First-principles data

When the gas-phase reaction TeMe(OtBu) → TeMe + OtBu is calculated with PBE0-D3(BJ), the reactant Te-O distance to the leaving group is 1.962 Å, the Σ(Wiberg-Mayer bond orders) to the leaving ligand is 0.81, the relaxed force constant of the bond that breaks is 304 N/m, the atoms-in-molecules (AIM) charge on the leaving ligand in the reactant is -0.56 e and the D$_e$ to unrelaxed fragments is 245 kJ/mol.

When the gas-phase reaction TeMe(OiPr) → TeMe + OiPr is calculated with PBE0-D3(BJ), the reactant Te-O distance to the leaving group is 1.959 Å, the Σ(Wiberg-Mayer bond orders) to the leaving ligand is 0.81, the relaxed force constant of the bond that breaks is 313 N/m, the atoms-in-molecules (AIM) charge on the leaving ligand in the reactant is -0.56 e and the D$_e$ to unrelaxed fragments is 245 kJ/mol.

When the gas-phase reaction Te(OSiMe3)2 → Te(OSiMe3) + OSiMe3 is calculated with PBE0-D3(BJ), the reactant Te-O distance to the leaving group is 1.937 Å, the Σ(Wiberg-Mayer bond orders) to the leaving ligand is 0.81, the relaxed force constant of the bond that breaks is 334 N/m, the atoms-in-molecules (AIM) charge on the leaving ligand in the reactant is -0.57 e and the D$_e$ to unrelaxed fragments is 310 kJ/mol.